[PW6B95-D3(BJ)//ωB97X-D3(BJ)] the reactant complex of the gas-phase protolysis Al(N(CH3)2)3 + CH3OH → Al(N(CH3)2)2(CH3O) + HN(CH3)2, singlet (remark: not checked against measurements): ΔH(298 K) relative to separated reactants = -65.9 kJ/mol
[LAK ΔSCF on r²SCAN geometries] amorphous InZnO_x (In/Zn = 1/1), O atom (neighbours Zn at 2.08 Å (which has 4 O), In at 2.11 Å (5 O), In at 2.23 Å (6 O), In at 2.25 Å (5 O)), defect-free, quenched sample 2 (remark: not checked against measurements; a learned potential made the glass): O 1s core-level binding energy shift relative to the O average in the defect-free film = 0.37 eV
[scalar-relativistic CCSD(T)] bromine–palladium neutral-atom pair in isolation, lowest electronic state found, relative to the separate atoms (remark: not checked against measurements): E_int at R = 1.8 Å = 1.652 eV, E_int at R = 2 Å = -1.223 eV, E_int at R = 2.2 Å = -2.293 eV
[HSE06 on r²SCAN geometries] amorphous GaZnO_x (Ga/Zn = 1/5), O atom (bonded to 1 Ga and 2 Zn; 3.11 Å from the defect) at interstitial H (charge -1; as a hydroxyl; nearest metals Zn at 2.5 Å, Zn at 2.6 Å, Zn at 2.7 Å, Zn at 3.0 Å and Zn at 3.0 Å) (remark: such values missed their lab check; a learned potential made the glass; it may ionize in a larger cell; metals trap two of the electrons, and in HSE06 such forms are almost never as stable as charge +1): ¹⁷O quadrupole coupling C_Q (eQV_zz/h) = 5.03 MHz
[r²SCAN] alpha-quartz SiO2 (space group P3221), K migration by the interstitial mechanism, path: the lowest for long-range travel along one line, charge +1 (remark: depends on the cell's size; not checked against measurements): ΔP_min, lowest principal value of the transition-state elastic dipole tensor less the orientational average of the ground-state one (P > 0 for expansion) = -4.1 eV, second-largest eigenvalue of the migration dipole tensor P_sad − ⟨Pgs⟩, ground state averaged over its orientations, positive sign for dilation = 1.0 eV, maximum eigenvalue of the elastic dipole difference P_saddle − ⟨Pgs⟩, with ⟨ ⟩ the average over orientations (positive = expansive) = 5.6 eV
[r²SCAN] diamond (carbon), silicon interstitial defect (Si(i)), neutral, 2 unpaired electrons: interatomic distance r(Si–C) to the 5th closest C atom = 1.92 angstrom, k_stretch(Si–C) for the 5th nearest C = 6.0 eV/Å²
[r²SCAN+rVV10] pristine Ru(0001), reaction HfCp(NMe2)3 → C11H22HfN3* + H* (by C-H scission; HfCp(NMe2)3 = (cyclopentadienyl)tris(dimethylamido)hafnium) at a full inhibitor layer of butylamine (bound by BuNH2 → C4H10N* + ½ H2; 2.5 per nm²), less one molecule per cell,, 1.57 nm² cell (remark: an unconfirmed saddle): C–H distance between the reacting atoms in the transition state = 1.47 angstrom, H–Ru distance between the reacting atoms in the transition state = 1.68 angstrom, C–Ru distance between the reacting atoms in the transition state = 2.08 angstrom
[RPBE//r²SCAN+rVV10] initially clean Al(110) after adsorption of 26.7 H atoms per nm², reaction 1/2 H2(g) → H(surface), 0.90 nm² cell (remark: r2SCAN+rVV10 missed its lab check; a rebuilt layer, which a real surface needn't reach): mean energy change of the reaction on going from zero to this coverage = 0.10 eV, mean energy of reaction for raising the coverage from 17.8 per nm² to this value = 0.02 eV
[r²SCAN] an N dangling bond (backed by two Si) near the interface of Si4O5N2 on Si(001), 3.7 Å into the amorphous Si4O5N2 from interface 2, total charge 0, reaction: N-H + H′2 → N-H′ + HH′ (remark: one path at one site in one model; not checked against measurements): relative energy of the initial configuration (zero: neutral passivated defect alone + gaseous H2) = -0.03 eV, energy of the transition state with respect to a lone neutral passivated site and a free H2 molecule = 3.24 eV, product-state energy referenced to the isolated neutral passivated defect and gaseous H2 = 0.11 eV
[LDA on r²SCAN geometries] AlAs (space group F-43m), slip by 1/2[110] on (001), between atomic planes 1.42 Å apart (remark: not checked against measurements): unstable stacking fault energy γ_usf with relaxation only normal to the slip plane = 2048 mJ/m²
[r²SCAN ΔSCF on r²SCAN+rVV10 geometries] bare Rh(111), surface Rh atom (bonded to 9 Rh, and to C and Si of the adsorbate; 0.2 Å above the adsorbate-free surface's top heavy atom; one of 2 alike) beside reacted SiMe3(NHSiMe3) (split into C4H13NSi2 (on Rh) and 2 × CH3 (on Rh)), coverage 1.01 per nm² (remark: its lab check passed, but had no case like this; other products may be lower): Rh 3d5/2 binding energy (referenced to the Fermi level, calibrated to one measured line) = 307.35 eV, Rh 3d5/2 binding energy shift relative to the substrate peak = 0.13 eV, Rh 3d5/2 CLS in the initial-state approximation, relative to the substrate peak = -0.23 eV, Rh 3d5/2 final-state shift vs. the substrate line = 0.36 eV
[ωB97X-D3(BJ)] the reactant complex of the gas-phase ligand exchange Ru(EtCp)(dmpd) + AlH3 → RuH(dmpd) + AlH2(EtCp), singlet; dmpd: 2,4-dimethylpentadienyl: Al–C separation for the bond created by the reaction = 2.84 angstrom, Mayer bond order of the Al–C bond formed in the reaction = 0.09
[ωB97M-V/C-PCM//B3LYP-D4] aqueous cleavage of the Si-O bond of SiH-O at a corner of the cage Si4O6, whose other corners bear H (a cluster model of hydrogen silsesquioxane) by HF with H3O⁺, 3 further explicit waters, etchant at 1 mol/L, its parts already together, associative path (remark: this method missed its lab check): Gibbs free energy barrier at 25 °C (largest rise from the reactants or any preceding minimum) = 59.7 kJ/mol, log₁₀(k_TST/s⁻¹) per bond (25 °C, [preassociated etchant] = 1 M) = 2.3
[rev-vdW-DF2] chd adsorbed on Al-terminated γ-TiAl(110), chd: 1,3-cyclohexadiene: largest C-C bond length inside the adsorbate = 1.54 angstrom
[RPBE//r²SCAN+rVV10] Si0.5Ge0.5(100)-(2×1), with one H on each dimer atom, etch step (*Si)SiH3 + H(g) → *Si• + SiH4(g) (H• breaking the last Si-Si back bond; once the site has reacted with 2 H2), at a site where one Si atom starts bonded to H at 1.49, H at 1.49, H at 1.49, Si at 2.35 Å, 1.22 nm² cell (remark: not checked against measurements; one random arrangement of the alloy): ΔEr from isolated reactants to desorbed products = -1.98 eV, reaction energy before product desorption, relative to the separated reactants = -1.79 eV, desorption energy of the gaseous reaction product = -0.18 eV
[B3LYP-D4/C-PCM] intermediate in the aqueous cleavage of the Si-Si bond of Si(OH)3-SiH3 (a cluster model of silicon) by OH⁻, 4 further explicit waters, etchant at 1 mol/L, associative path; at this point: adduct: d(Si–Si) for the bond to the leaving group = 2.367 angstrom
[ωB97M-V//ωB97X-D3(BJ)] dissociative ionization of gas-phase NbF4(NCO) by electron impact to give NbF3(NCO)⁺ + F + 2e⁻ (remark: not checked against measurements): thermodynamic threshold (T = 0 K) = 12.91 eV
[harmonic transition-state theory on r²SCAN+rVV10//rev-vdW-DF2] reaction AlH2(Cp)* → AlH2* + (Cp)* on Al/Ir-terminated IrAl(110) (remark: the same calculation in rev-vdW-DF2 missed its lab check on barriers; a bond is so stretched that an adsorbate may be little more than its pieces; the barrier may be far too high, as the path may not begin at the reactant's lowest pose): log10 k_fwd (s⁻¹) at 200 °C = -7.4, log10 k_fwd (s⁻¹) at 300 °C = -3.9, log10 k_fwd (s⁻¹) at 400 °C = -1.4, log10 kb (s⁻¹ per site, unit coverages) at 300 °C = -1.9
[r²SCAN with HSE06 band edges] monoclinic hafnium oxide, aluminum replacing hafnium (Al(Hf)), with the pure elements as reservoirs (remark: not checked against measurements): energy of defect formation with the Fermi level at the gap centre = 3.52 eV, most stable charge state with the Fermi level at midgap = -1 e
[r²SCAN on HSE06 geometries] diamond cubic Si (space group Fd-3m), interstitial Fe next to interstitial H, charge +1, spin 1, about Cs symmetry, nucleus: H with 2 Si at 1.64 to 1.72 Å, part of the defect, 3.09 Å from the atom with the most spin: isotropic component of the ¹H hyperfine tensor = -56.7 MHz, ¹H anisotropic hyperfine constant b (A∥ = a + 2b) = 2.65 MHz, ∫(ρ↑ − ρ↓) dV over the atom's Voronoi cell = -0.049 electrons
[r²SCAN+rVV10] bare Co(0001) surface, surface Co atom (bonded to 9 Co, and to Mo of the adsorbate; 0.2 Å below the adsorbate-free surface's top heavy atom) beside the adsorbed product of the step MoF6 → MoF5* + F*, coverage 1.19 per nm² (remark: the product may have lower forms): min. Co-Co bond distance = 2.26 angstrom, length of the longest cobalt–cobalt bond = 2.53 angstrom, surface–adsorbate Co–Mo bond length = 2.39 angstrom
[a collision-limit estimate on ωB97M(2)//PBE0-D3(BJ) with Lindemann falloff] gas-phase reaction cyclo[CHCHCHCHCHCHCHCH] → cyclo[CCHCHCHCHCHCHCH] + H (remark: not checked against measurements): log k upper limit (base 10, k in s⁻¹) at 300 °C and 100 Pa N2 = -19.9
[CCSD(T)//ωB97X-D3(BJ)] reaction SeOF3(g) + e⁻ → SeOF2⁻(g) + F(g) (remark: not checked against measurements): thermodynamic threshold (T = 0 K) = -1.09 eV
[r²SCAN] niobium disilicide (NbSi2) (space group P6_222, hexagonal), cobalt replacing niobium (Co(Nb)) (remark: not checked against measurements; it's magnetic in only some functionals): defect formation energy relative to the lowest-energy Co site at the Nb-rich limit where a native defect becomes spontaneous = 3.06 eV, defect formation energy relative to the lowest-energy Co site at the Si-rich limit where a native defect becomes spontaneous = 0.00 eV, ΔEf relative to the most stable Co site (midpoint chemical potentials) = 0.00 eV
[r²SCAN-D4//ωB97X-D3(BJ)] gaseous Ta(NH2)4, name: tetraamidotantalum (remark: not checked against measurements; the ion is at best metastable): EA (adiabatic) = -0.31 eV, VDE of the anion = 0.37 eV
[HSE06 on r²SCAN geometries] amorphous In-Ga-Zn oxide (In:Ga:Zn = 2:1:1), Ga atom (bonded to 5 O at 1.88 to 2.02 Å), defect-free, quenched sample 4 (remark: such values missed their lab check; a learned potential made the glass): ⁷¹Ga quadrupole coupling constant (C_Q) = 15.3 MHz
[HSE06] monoclinic ZrO2 (space group P21/c), N on O's site next to a vacancy of O, in its lowest form at each charge (remark: the supercell may bias an open shell's anisotropy; not checked against measurements): (+1/0) charge transition level above the VBM at -1.5% hydrostatic volume change = 4.000 eV, (+1/0) charge transition level above the VBM at +1.5% hydrostatic volume change = 4.026 eV, defect level E(+1/0) − Ev, (001) biaxial strain of -2% = 4.102 eV, defect level E(+1/0) − Ev, (001) biaxial strain of +2% = 3.986 eV, defect level E(+1/0) − Ev, uniaxially stressed along [100] to -1% strain = 4.028 eV, defect level E(+1/0) − Ev, uniaxially stressed along [100] to +1% strain = 3.986 eV
[ωB97X-D3(BJ)] protolytic cleavage of a ligand from Zn(C2H5)2 by HN(CH3)2 yielding Zn(N(CH3)2)(C2H5) and C2H6 in the gas phase: entropy change from separated reactants to the transition state on the singlet potential energy surface at 298 K and 1 bar = -165.5 J/(mol K), ZPE contribution to ΔH‡ relative to the separated reactants on the singlet surface = -10.9 kJ/mol
[transition-state theory on rev-vdW-DF2//r²SCAN+rVV10 (no better than guessing on published processes)] bare Mo(110) vs. a-SiO2 (4.1 OH/nm²), initial uptake of MoOF4 after the inhibitor (dimethylamino)trimethylsilane (100 Pa; a layer with a one-molecule gap in each cell wherever it stays), precursor at 10 Pa (remark: this method missed its lab check on sticking probabilities; first steps on ideal surfaces, not a film's selectivity; one patch of a glass that a learned potential made; the slab has a lower form; this approach missed its lab check on selectivity; uptake on Mo(110) may be too high): log10(R_Mo(110)/R_SiO2) for uptake at 250 °C = 7.2
[harmonic transition-state theory on optB88-vdW//rev-vdW-DF2] the reaction CH3NH* → CH3* + NH* on Co/Si-terminated CoSi(100) (remark: the same calculation in rev-vdW-DF2 missed its lab check on barriers): log10 k_fwd (s⁻¹) at 200 °C = -5.3, log10 k_fwd (s⁻¹) at 300 °C = -2.0, log10 k_fwd (s⁻¹) at 400 °C = 0.3, log10 kb (s⁻¹ per site, unit coverages) at 300 °C = -1.4
[rev-vdW-DF2] Co(CH3NC(CH2)NCH3) adsorbed on Si-terminated CoSi2(111): nearest surface Si distance from adsorbate Co = 2.22 angstrom, shortest bond from adsorbate Co to surface Co = 2.50 angstrom, nearest surface Si distance from adsorbate N = 1.84 angstrom, nearest surface Co distance from adsorbate N = 2.13 angstrom, carbon–carbon bond length in the adsorbate = 1.34 angstrom, longest C-N bond length in the adsorbate = 1.49 angstrom
[DD-RSH-CAM] ScAl7N8 (space group Cm), Be on Al's site, an ordered alloy, on the 2a site with 4 N neighbours at a mean 1.91 Å (remark: this method missed its lab check on levels): no-phonon line energy for electron trapping by the defect in charge state 0 = 3.95 eV, structural relaxation energy after a defect of charge 0 captures an electron = 0.85 eV, average vibrational quantum for electron capture by a centre of charge 0 = 75 meV, lower bound on the HR factor for electron capture at charge 0 = 11.4, classical barrier for electron capture by multiphonon emission at a center of charge 0 = 2.81 eV, peak emission energy Eem for electron capture at charge 0 (if radiative) = 3.10 eV